crystal of GaSb with zinc doping of 10^19.38 per cm³, thermally annealed at 400 °C following 400 °C growth at anion share 1 under hydrogen at 10^−1 bar; our DFT code (r2SCAN) (remark: in holes, at the solubility limit); log10 of the doping limit per cubic centimeter: 20.63
CrB-type ZrAl [Cmcm], (001) face; DFT-r2SCAN; γ_surf: 1.82 J m⁻²
BGGSe [P1], neutral selenium vacancy (V_Se); r2SCAN+rVV10; change in net spin moment caused by a single vacancy: 0.00 μ_B
Mg1 O4 Te1 [P2_1/c]; r2SCAN+rVV10; magnetic moment: 0.00 Bohr magnetons per atom
Pd1 Rb2 S2 [Immm]; r2SCAN+rVV10; density: 4.39 g/cm³; energy above the convex hull of competing phases: -70 meV/atom; cohesion energy: 3.52 eV per atom
TiPtPb [P4mm]; a learned potential, which relaxed it where DFT didn't; relaxed volume (MLIP only): 19.97 Å³ per atom; formation energy (MLIP relaxation, no DFT): -0.511 eV per atom; energy relative to competing phases after MLIP-only relaxation: 116 meV/atom
1e15 cm⁻³ doped Ga2AsP of thickness 1 µm; PBE bands matched to HSE06, with golden-rule ionisation and PBE phonon scattering in an energy-diffusion equation; field required for a hole-initiated impact ionization coefficient of 10⁴/cm: 0.420 MV/cm
Ca2 Ge4 Mg4 Pr1 [Immm], (001) face; DFT-r2SCAN; γ_surf: 0.81 J m⁻²
crystal of GeO2 with gallium doping of 10^15.2 per cm³, thermally annealed at 750 °C following 800 °C growth at anion share 1 under hydrogen at 10^−1 bar; VASP (PBEsol) (remark: hydrogen from H2 or its compound with the anion, whichever gives it the lower chemical potential; an upper limit); common logarithm of the compensating charge per cubic centimetre: 12
Be1 Te4 Zn3 [I-42m]; DFT-HSE06; mean atomic volume: 27.2 Å³ per atom
Ir/Pd/Ag(111) at −2% strain, 50 °C, 100 Pa; RPBE; activation energy for O + H: 1.41 eV
Er3Pt4 [R-3], (3-2-12) surface; DFT-r2SCAN; γ_surf: 1.40 J m⁻²
Be4TeO7 [F-43m]; DFT-r2SCAN; density: 4.20 g/cm³; energy above the convex hull of competing phases: -62 meV/atom; cohesion energy: 5.47 eV per atom [experiment: density 4.2 g/cm³ (cubic, powder, measured density)]
LaRh3B2 [P6/mmm], (20-21) surface; DFT-PBE; γ_surf: 1.49 J m⁻²
Ta1 Te4 Tl3 [I-43m]; r2SCAN+rVV10; magnetic moment: 0.00 Bohr magnetons per atom
RhInSn [I4/mmm], (101) surface; DFT-r2SCAN; γ_surf: 0.91 J m⁻²
Cl1 Eu2 O4 Pa1 [P4/mmm]; DFT-HSE06; magnetic moment: 1.75 Bohr magnetons per atom
GaAs:Cd (N_Cd = 10^17.5 cm⁻³, T_growth = 675 °C, anion share = 0.4); our DFT code (r2SCAN); log10 of the free hole concentration p in cm⁻³: 17.44; acceptor level E_A: 0.0278 eV; dopant supersaturation: -0.591 eV
Sn3 Ti3 V2 [P6_3/mcm]; DFT-r2SCAN; calculated VBM–CBM gap: 0.00 eV
ErPt2Si2 [I4/mmm]; DFT-r2SCAN; mean atomic volume: 16.9 Å³ per atom
Cs3 Cu4 Se4 [P2/m], (100) face; DFT-PBE; γ_surf: 0.18 J m⁻²
HfTi2 [P6/mmm], (10-11) surface; DFT-r2SCAN; work function φ: 3.93 eV
Nd2MgTiO6 [P21/c], (112) surface; DFT-r2SCAN; γ_surf: 1.34 J m⁻²
B1 Pt3 Y1 [P4mm], (001) face; PET-MAD, on a structure that it relaxed and DFT didn't; MLIP adsorption energy E_ads of H at the MLIP-relaxed geometry: -0.36 eV; ΔE_ads of CH3 (ML potential for both geometry optimisation and energy): 0.31 eV; difference in adsorption energies (H minus CH3) from geometry optimisation with a machine-learned force field: -0.67 eV
Ba3 O8 Ta2 [R-3m]; DFT-r2SCAN; electron self-trapping energy: 0.85 eV; electron polaron level below the CBM: 2.76 eV; energy level below the CBM of an electron self-trapped on Ta: 2.76 eV
Cu3Sb4S8 [Pm]; DFT-PBE; density: 4.39 g/cm³; energy above the convex hull of competing phases: 47 meV/atom; cohesion energy: 3.26 eV per atom; DOS at the Fermi level: 0.43 per eV per atom
ZnTe, doped with 10^19.25 cm⁻³ As, grown at 700 °C with anion share 0.5; our DFT code (r2SCAN) (remark: an upper limit); common logarithm of the compensating charge per cubic centimetre: 12
ZrO2: monoclinic ZrO2 with 2 O, 1 Si and 1 H added, and 1 Zr removed, in charge state −1, structure 38af7c; our DFT code (PBEsol); energy relative to the initial configuration: -0.03 eV
eta-MgZn2 [P63/mmc]; DFT-PBEsol; density: 5.41 g/cm³; DOS at the Fermi level: 0.24 per eV per atom [experiment: MgZn2 (η', distorted Ni2In (B8_2) type, P21/m): density 4.34 g/cm³ (density from lattice constants, precipitate in Al-Zn-Mg alloy, electron diffraction)]
Ni2ZnGe [P21]; DFT-PBE; mean atomic volume: 12.6 Å³ per atom
tetragonal yttrium sulfide fluoride; DFT-r2SCAN; magnetic moment: 0.00 Bohr magnetons per atom
Cs1 La1 P4 Ru4 [P4/mmm]; DFT-PBE; density: 6.44 g/cm³; energy above the convex hull of competing phases: -12 meV/atom; cohesion energy: 5.45 eV per atom; DOS at the Fermi level: 0.35 per eV per atom